| crystal | space group | system | theory | remark | result |
|---|---|---|---|---|---|
| H-passivated Si(100)-2×1 surface made up of H–Si–Si–H dimers | - | band of the bend of CH bonded to two C and Hf (mixed with the C-C stretch of CH bonded to two C and Hf; the 4th highest in wavenumber of 6 such; 2 modes per cell) at the reacting site after the step Si-H* + Hf(MeCp)2Me(OMe) → Si-Hf(MeCp)2(OMe)* + CH4, 1.2 nm² cell | r²SCAN+rVV10 | the product may have lower forms | harmonic band position averaged over modes with intensities as weights 952 cm-1 |
| AlN(10-10), with one OH on each top Al and one H on each top N | - | band of the antisymmetric Al-N stretch of NH bonded to three Al (2 modes per cell) at the reacting site before the step O-H* + MoO2Cl2 → O-MoO2Cl* + HCl, 0.9 nm² cell | rev-vdW-DF2 | less sure, as it couples to atoms that were held | harmonic band position averaged over modes with intensities as weights 651 cm-1 |
| amorphous SiO2 with 4.1 OH per nm² | - | loss peak (mostly the antisymmetric deformation of CH3 bonded to N; the higher in wavenumber of 2 such) in the infrared difference spectrum (after less before, reacting groups only, field normal to the surface, 20 cm-1 line width) of the step O-H* + O-Hf(C5H5)(NMe2)2* → (O)2Hf(C5H5)(NMe2)* + HNMe2 (earlier: HfCp(NMe2)3 binds at O-H and loses NMe2 as HNMe2), 1.5 nm² cell | r²SCAN+rVV10 | such values missed their lab check in r2SCAN+rVV10; one small patch, and a learned potential made the glass; the product may have lower forms | ω_harm 1478 cm-1 |
| gallium arsenide | - | N_i, charge +1, Cs symmetry, local vibrational mode: the highest of 3, mainly a stretch of Ga-N | HSE06 at r²SCAN's lattice | the structure may be metastable in r2SCAN | harmonic wavenumber for a supercell of 64 lattice sites with single-k-point sampling 714 cm-1 |
| 4H-silicon carbide | - | B_Si-Be_Si complex, 4H polytype, charge -1, C1 symmetry, local vibrational mode: the 3rd highest of 3, mostly of atoms other than the defect's B and Be, in a phonon gap | r²SCAN | its lab check passed, but had no case like this | harmonic vibrational wavenumber 708 cm-1; harmonic LVM frequency ω with ¹³C instead of ¹²C at one C neighbor 1.80 Å from the defect Be atom 698 cm-1 |
| bare Ir(111) | - | band of the umbrella of CH3 bonded to C (one mode per cell) at the reacting site after the step Ru(EtCp)2 → C14H17Ru* + H* (Ru(EtCp)2 dissociates at a C-H bond of an ethyl's CH3), 1.0 nm² cell | rev-vdW-DF2 | such values missed their lab check in r2SCAN+rVV10; the product may have lower forms | ω_harm 1344 cm-1 |
| hydroxyl-terminated monoclinic HfO2(-111) with 2.3 terminal and 2.3 bridged OH per nm² | - | band of the Si-Cl stretch of Cl bonded to Si (mixed with the skeletal bend at Si bonded to three Cl and two O; one mode per cell) at the reacting site after the step O-H* + SiCl4 → O-SiCl3* + HCl, 1.3 nm² cell | rev-vdW-DF2 | such values missed their lab check in r2SCAN+rVV10; the product may have lower forms | ω_harm 487 cm-1 |
| bixbyite yttrium oxide | - | N_O-Si_Y complex, charge -2, C1 symmetry, local vibrational mode: the 2nd highest of 3, mainly a stretch of O-Si | PBEsol at r²SCAN's lattice | its lab check passed, but had no case like this | harmonic vibrational wavenumber 673 cm-1 |
| zincblende ZnS(110) surface with one H2S adsorbed per surface Zn atom and 1/3 of the molecules dissociated to SH + H | - | band of the S-H stretch of hydrogen-bonded SH2 bonded to Zn (the lower in wavenumber of 2 such; one mode per cell) at the reacting site before the step S-H* + MoO2Cl2 → S-MoO2Cl* + HCl, 1.2 nm² cell | GGA-PBEsol | - | ω_harm 1997 cm-1 |
| hydroxylated α-Al2O3(0001), with 15.3 bridging OH per nm² | - | band of the rock of CH3 bonded to Si (mixed with the bend of OH bonded to two Al; the highest in wavenumber of 3 such; 2 modes per cell) at the reacting site before the step O-SiMe3* + Al2Me6 → O-Al2Me5* + SiMe4 (earlier: SiMe3(NMe2) binds at O-H and loses NMe2 as HNMe2), 1.4 nm² cell | r²SCAN+rVV10 | such values missed their lab check in r2SCAN+rVV10 | harmonic band position averaged over modes with intensities as weights 842 cm-1; harmonic vibrational frequency upon H-to-D isotopic substitution 718 cm-1 |
| clean Mo(110) | - | band of the C-H stretch of CH3 bonded to Al and Mo (the higher in wavenumber of 2 such; one mode per cell) at the reacting site after the step AlHMe2 → AlMe2* + H*, 1.1 nm² cell | rev-vdW-DF2 | such values missed their lab check in r2SCAN+rVV10; the product may have lower forms | ω_harm 2933 cm-1 |
| clean Cu(111) | - | band of the rock of CH3 bonded to N (the highest in wavenumber of 3 such; one mode per cell) at the reacting site after the step SiMe3(NMe2) → SiMe3* + NMe2*, 0.9 nm² cell | r²SCAN+rVV10 | such values missed their lab check in r2SCAN+rVV10; the product may have lower forms | ω_harm 1212 cm-1; harmonic vibrational frequency upon H-to-D isotopic substitution 1056 cm-1 |
| germanium | - | N_Ge-N_Ge complex, at the measured lattice, charge 0, D3d symmetry, local vibrational mode: the 3rd highest of 3 | RPBE | the cell may be too small | harmonic wavenumber for a supercell of 64 lattice sites with single-k-point sampling 297 cm-1 |
| gallium nitride | - | Sn_Ga-F_i complex, charge 0, Cs symmetry, local vibrational mode: the 2nd highest of 6, mostly of atoms other than the defect's F | HSE06 at r²SCAN's lattice | - | harmonic vibrational wavenumber 796 cm-1 |
| (0001) surface of β-Si3N4 bearing 6.0 NH2 and 6.0 NH per square nanometer | - | band of the rock of NH2 bonded to Si (mixed with the motion of the slab's own bonds; 7 modes per cell) at the reacting site before the step N-H* + MoF6 → N-MoF5* + HF, 1.5 nm² cell | r²SCAN+rVV10 | such values missed their lab check in r2SCAN+rVV10; other bonds also changed, which the equation doesn't show | harmonic band position averaged over modes with intensities as weights 876 cm-1; harmonic vibrational frequency upon H-to-D isotopic substitution 701 cm-1 |
| beta-Ga2O3 | C2/m | C on O's site next to Si on Ga's site, charge 0, at a 3-fold site of O and a 4-fold site of Ga, C1 symmetry, local vibrational mode: the highest of 4, shared by the defect's C and Si | HSE06 at r²SCAN's lattice | its lab check passed, but had no case like this | harmonic vibrational wavenumber 991 cm-1 |